First-principles data

a-HfO2 with an OH site density of 6.7 sites/nm², reaction O-H* + ZrCp(NMe2)3 → O-Zr(C5H5)(NMe2)2* + HNMe2 (ZrCp(NMe2)3 = (cyclopentadienyl)tris(dimethylamido)zirconium) at a full inhibitor layer of butanethiol (bound by BuSH + OH* → C4H9S* + H2O; 3.3 per nm²), 1.19 nm² cell, gas at 10 Pa by transition-state theory on r2SCAN+rVV10 (remark: not checked against measurements; a surface atom is drawn up, over an unknown barrier; from a constrained structure, not a true saddle; one patch of a glass that a learned potential made; with estimated vibrations) => common logarithm of the net per-site reaction rate in s⁻¹ at 150 °C, competition from other reactions ignored -16.3, common logarithm of the net per-site reaction rate in s⁻¹ at 250 °C, competition from other reactions ignored -14.2, common logarithm of the net per-site reaction rate in s⁻¹ at 350 °C, competition from other reactions ignored -12.8
bare W(110) surface, reaction [C5H7O2]* + Ru(tmm)(CO)3 → [C5H7O2]Ru(tmm)(CO)2* + CO (Ru(tmm)(CO)3 = tricarbonyl(trimethylenemethane)ruthenium) at a full inhibitor layer of acetylacetone (enol) (bound by Hacac → C5H7O2* + ½ H2; 2.7 per nm²), 1.48 nm² cell, gas at 10 Pa by transition-state theory on r2SCAN+rVV10 (remark: not checked against measurements; a higher saddle may lie on the way; from a constrained structure, not a true saddle; the top may be a constrained point on the way into the layer; with estimated vibrations) => log10 of the attempt frequency for reaction from the adsorbed state in s⁻¹ at 250 °C 10.3, log10 of the rate constant from the adsorbed state in s⁻¹ at 250 °C -12.4
TiN(111), with a full layer of O in the places of the next N, and H on one O in three, carrying the product of O-H* + Ru(EtCp)(NC4H4) → O-Ru(EtCp)* + pyrrole, reaction Ru(EtCp)* + H2 → RuH(EtCp)* + H* (with that H on an atom that held the fragment), 0.93 nm² cell, gas at 10 Pa by transition-state theory on rev-vdW-DF2//r2SCAN+rVV10 (remark: not checked against measurements; the precursor's own reaction is doubtful) => Ea(from adsorbed state, 250 °C) in the Arrhenius rate law 0.67 eV, log10 of the rate constant from the adsorbed state in s⁻¹ at 250 °C 4.9, log10 of the reverse rate constant in s⁻¹ at 250 °C 12.4, base-10 logarithm of the per-site forward rate in s⁻¹ at 250 °C, assuming no reverse reaction -2.8
bare Ru(0001), tricarbonyl(trimethylenemethane)ruthenium adsorbed on a full inhibitor layer of p-toluidine (bound by toluidine → C7H8N* + ½ H2; 1.9 per nm²), 1.57 nm² cell, gas at 10 Pa by transition-state theory on optB88-vdW//r2SCAN+rVV10 (remark: not checked against measurements; it binds more strongly between the inhibitors; rates may be too high at low temperature; with estimated vibrations) => log10 θeq of the intact molecule at 250 °C, neglecting reactions -8.4